With rSCAN, we obtain for Ta3C2N (Ama2, No. 40) (remark: doubtful: it includes the strain energy of another functional's geometry) a ΔE_mix vs. P-62m TaN and P-62m TaC of -40.90 meV per atom.

Calculations on Mg5SSe4 (I-4, No. 82) with PBEsol yield a direction-averaged hole mass mh (harmonic mean) of 0.540 m0, a Hill shear modulus of 15.63 GPa, an isotropic Young's modulus in the Voigt–Reuss–Hill (VRH) scheme of 42.46 GPa, an elastic stiffness c11 of 66.76 GPa, an elastic stiffness c12 of 38.93 GPa and an elastic stiffness c13 of 44.25 GPa.

With r2SCAN+D3(BJ), we obtain for the (1 0 0) surface plane of AgCd2GaO4 (I-42m, No. 121) (5.1 Å film) a computed electronic band gap of 1.2 eV.

With HSE06@PBE, we obtain for a 2D sheet of BiSbSe2Te (R3m, No. 160) (1 layer) an IP of 5.9 eV.